Calculated properties

Task: estimate the ωB97X-D3(BJ) result for gaseous Re(OH)2⁺ (triplet, cation of: dihydroxorhenium) (remark: a ground state's spin is unsure).
Answer: vibrational zero-point energy 0.741 eV, lowest normal-mode frequency (harmonic) 90 cm^-1 and highest harmonic frequency 3839 cm^-1

Q: What does ωB97X-D3(BJ) give for gaseous SeHI⁺ (doublet, cation of: hydridoiodoselenium)?
A: The vibrational zero-point energy is 0.219 eV.

Q: What does ωB97X-D3(BJ) give for gaseous PdMe (name: methylpalladium)?
A: The vibrational zero-point energy is 0.944 eV, the lowest normal-mode frequency (harmonic) is 524 cm^-1 and the highest harmonic frequency is 3129 cm^-1.

Task: estimate the ωB97X-D3(BJ) result for gaseous AlMe(NEt2) (name: (diethylamido)(methyl)aluminium).
Answer: vibrational zero-point energy 4.777 eV

Task: estimate the ωB97X-D3(BJ) result for gaseous Nb(OH)4 (name: tetrahydroxoniobium).
Answer: vibrational zero-point energy 1.420 eV

Q: What does ωB97X-D3(BJ) give for gaseous W(NH2) (name: amidotungsten) (remark: a ground state's spin is unsure)?
A: The vibrational zero-point energy is 0.658 eV.

Q: What does ωB97X-D3(BJ) give for gaseous Nb(SiH3)Cl4⁺ (doublet, rearranged, cation of: tetrachloro(silyl)niobium)?
A: The vibrational zero-point energy is 0.868 eV.

Task: estimate the ωB97X-D3(BJ) result for gaseous AlMe2(OAc)⁻ (doublet, anion of: (acetato)dimethylaluminium) (remark: the ion is at best metastable).
Answer: vibrational zero-point energy 3.289 eV

Q: What does ωB97X-D3(BJ) give for gaseous SnMe3(OH)⁺ (doublet, cation of: hydroxotrimethyltin)?
A: The vibrational zero-point energy is 3.260 eV.

Q: What does ωB97X-D3(BJ) give for gaseous NbS2 (name: niobium disulfide)?
A: The vibrational zero-point energy is 0.084 eV.

Q: What does ωB97X-D3(BJ) give for gaseous NiPr2⁺ (singlet, rearranged, cation of: diisopropylaminyl radical)?
A: The vibrational zero-point energy is 5.338 eV.

Task: estimate the ωB97X-D3(BJ) result for gaseous Ge(OH)2⁻ (doublet, anion of: dihydroxogermanium).
Answer: vibrational zero-point energy 0.687 eV, lowest normal-mode frequency (harmonic) 54 cm^-1 and highest harmonic frequency 3861 cm^-1

Q: What does ωB97X-D3(BJ) give for gaseous Ni(CO)2(thf)⁺ (doublet, cation of: dicarbonyl(tetrahydrofuran)nickel)?
A: The vibrational zero-point energy is 3.671 eV.

Q: What does ωB97X-D3(BJ) give for gaseous MoH2F (name: fluorodihydridomolybdenum)?
A: The vibrational zero-point energy is 0.366 eV.

Q: What does ωB97X-D3(BJ) give for gaseous GaH3(OH2)⁺ (doublet, cation of: aquatrihydridogallium)?
A: The vibrational zero-point energy is 1.152 eV, the lowest normal-mode frequency (harmonic) is 210 cm^-1 and the highest harmonic frequency is 3858 cm^-1.

Task: estimate the ωB97X-D3(BJ) result for gaseous In(OMe)3⁺ (doublet, cation of: trimethoxoindium).
Answer: vibrational zero-point energy 3.319 eV